{"formula": "tetragonal GeS2", "sg": "I-42d", "xc": "HSE", "theoretical electronic band gap [eV]": 3.70, "expt.": "GeS2 (amorphous): optical gap = 3.07 eV (298 K, Tauc gap)"}
{"formula": "monoclinic AlGaSe3", "sg": "Cc", "xc": "HSE", "theoretical electronic band gap [eV]": 2.51}
{"formula": "BeV2O6", "sg": "C2/c", "xc": "DD-r²SCANH", "theoretical electronic band gap [eV]": 5.51}
{"formula": "cubic Cs6OTe2", "sg": "Fm-3m", "xc": "r²SCAN+rVV10", "theoretical electronic band gap [eV]": 2.19}